DFT results

CaPdIn<sub>4</sub> (space group P2<sub>1</sub>/m); DFT-r2SCAN; a 4.501 Å; b 7.540 Å; lattice constant c 8.653 Å
(101) L10 NbIr surface, 9.1 Å film; DFT-r2SCAN (remark: doubtful: the cell's symmetry or starting geometry may have kept it from a lower structure); height difference between the highest and lowest nuclei in the film 6.841 Å; smallest interatomic separation 2.692 Å
(100) Fe<sub>3</sub>PdNi<sub>6</sub> surface (space group P2<sub>1</sub>/m), 12.6 Å film; DFT-PBEsol; vacuum work function 4.56 eV
Y<sub>2</sub>PdAuAl<sub>4</sub> (space group Amm2); DFT-PBEsol; frequency of the lowest Γ-point optical mode (negative values denote imaginary frequencies) 93.96 1/cm
β-dibarium titanate, Cs<sub>Ba</sub> (6-fold site), 1 in 8; DFT-HSE06; substitutional energy 4.81 eV
(110) SrPbSe<sub>2</sub> surface (space group P4/mmm), 18.4 Å film; DFT-PBEsol (remark: doubtful); surface formation energy 0.19 J/m^2
(001) CsAlSe<sub>2</sub> surface (space group C2/c), 22.2 Å film; DFT-PBEsol; calculated band gap 2.52 eV
CaMg5Pt6 (space group Cmmm), (010) surface, 19.1 Å film; PET-MAD-S 1.6 (machine-learned potential); surface formation energy 1.48 J/m^2
Ba<sub>8</sub>La (space group I4/mmm), neutral V<sub>Ba</sub> (next to 10 Ba and 2 La), 27-atom cell, La-rich; DFT-HSE06 (remark: doubtful: it includes the strain energy of another functional's geometry); defect formation enthalpy ΔH<sub>f</sub> 0.86 eV
Ag<sub>3</sub>SiTe<sub>4</sub> (space group I-42m), As<sub>Si</sub>, 1 in 5; r2SCAN+SOC (remark: doubtful: it includes the strain energy of another functional's geometry); substitutional energy 0.60 eV
(100) Ir<sub>2</sub>PdSi<sub>2</sub> surface (space group P4/mbm), 10.5 Å film; HSEsol+SOC (remark: doubtful: it includes the strain energy of another functional's geometry); surface formation energy 2.52 J/m^2
BaAg<sub>2</sub>In<sub>2</sub> (space group Cmme), Cs<sub>Ba</sub>, 1 in 6; optPBE-vdW; DOS near E<sub>F</sub> (about ±0.4 eV) 0.602 states/eV per atom
KRbCdCl<sub>2</sub>Br<sub>2</sub> (space group Cmcm); DFT-HSE06; mixing energy relative to Rb<sub>2</sub>CdCl<sub>2</sub>Br<sub>2</sub> and K<sub>2</sub>CdCl<sub>2</sub>Br<sub>2</sub> in the I4/mmm structure 1.207 meV atom⁻¹
Hf<sub>6</sub>PtSe<sub>2</sub> (space group P-62m); DFT-PBEsol (remark: without LO-TO splitting); highest Γ-point phonon frequency 198 1/cm
CaH<sub>2</sub>ZnSiO<sub>5</sub> (space group Cc); DFT-HSE06; calculated widest gap in the density of states around E<sub>F</sub> 5.551 eV; calculated gap between the highest occupied and lowest unoccupied levels 5.551 eV
Nb<sub>5</sub>Si<sub>4</sub> (space group P6<sub>3</sub>/mcm), Pb<sub>Si</sub> (8-fold site), 1 in 16; DFT-HSE06; substitutional energy 4.39 eV
Heusler ScPd<sub>2</sub>In (space group Fm-3m); vdW-DF3-opt1; calculated band gap 0.00 eV
Bi<sub>3</sub>Se<sub>4</sub> (space group R-3m), Br<sub>Se</sub> (6-fold site), 1 in 16; rVV10; DOS near E<sub>F</sub> (about ±0.4 eV) 0.458 states/eV per atom
TaCo<sub>2</sub>B<sub>4</sub> (space group Immm); optB86b-vdW; DOS near E<sub>F</sub> (about ±0.2 eV) 0.289 states/eV per atom
Fe<sub>3</sub>PtPd<sub>3</sub>Ni<sub>5</sub> (space group Pm), neutral Pt<sub>Fe</sub> (next to 6 Ni, 4 Pd and 2 Pt), 24-atom cell; DFT-r2SCAN; DOS near E<sub>F</sub> (about ±0.4 eV) 0.711 states/eV per atom; spin polarization P close to the Fermi level -57.42 %; total spin magnetic moment of the cell 26.54 μB; maximum local spin moment 3.389 μB
BaCaZn (space group P4/nmm); DFT-HSE06; DOS near E<sub>F</sub> (about ±0.4 eV) 0.811 states/eV per atom
Y<sub>3</sub>CuGeS<sub>7</sub> (space group P6<sub>3</sub>), P<sub>S</sub> (site 3 of 3), 1 in 14; DFT-HSE06; a 9.834 Å; lattice constant c 5.801 Å; average nearest-neighbor distance at the doped site 2.218 Å; volumetric strain based on volume per atom 0.314 %
TiTa<sub>3</sub>Nb<sub>2</sub>C<sub>3</sub> (space group P3m1), neutral Nb<sub>Ta</sub> (site 3 of 3), 36-atom cell, from the pure elements; DFT-r2SCAN; defect formation enthalpy ΔH<sub>f</sub> 0.12 eV
In<sub>5</sub>Al<sub>3</sub>P<sub>7</sub>Sb (space group Pm), As<sub>P</sub> (site 7 of 7), 1 in 14; DFT-r2SCAN; substitutional energy 0.03 eV
ScPd<sub>2</sub>Sn, (10-10)-cut slab, about 12 Å thick (on the ordered crystal's own axes), with Pt for the outermost Pd; DFT-PBEsol; calculated band gap 0.00 eV
Sr2CuGaO3S (space group P4/nmm), (100) surface, 7.7 Å film; LDA+U (remark: doubtful: it includes the strain energy of another functional's geometry); surface formation energy 1.18 J/m^2
TiSn<sub>2</sub>Pt<sub>2</sub>Se<sub>10</sub> (space group P3m1), Nb<sub>Pt</sub> (site 1 of 2), 1 in 6; HISS; calculated widest gap in the density of states around E<sub>F</sub> 0.394 eV; calculated gap between the highest occupied and lowest unoccupied levels 0.394 eV; maximum local spin moment 0.739 μB
In<sub>5</sub>Ga<sub>2</sub>P<sub>4</sub>As<sub>3</sub> (space group Cm); r2SCAN+D3(BJ); calculated widest gap in the density of states around E<sub>F</sub> 0.784 eV; calculated gap between the highest occupied and lowest unoccupied levels 0.784 eV
Y<sub>2</sub>Ir<sub>3</sub>CoGa<sub>4</sub> (space group P-4m2), neutral V<sub>Ir</sub> (4-fold site), 30-atom cell; WC; DOS near E<sub>F</sub> (about ±0.4 eV) 0.588 states/eV per atom
(010) SrCuBiSe<sub>3</sub> surface (space group P2<sub>1</sub>/m), 4.1 Å film; DFT-PBEsol; calculated direct gap E<sub>g</sub>,dir 1.435 eV
Y<sub>4</sub>Ir<sub>7</sub>Ge<sub>6</sub> (space group Im-3m); DFT-HSE06; formation energy -1.05 eV/atom
(11-20) CsLiTlBi surface (space group R3m), 9.8 Å film; DFT-PBEsol; electron affinity (EA) 2.77 eV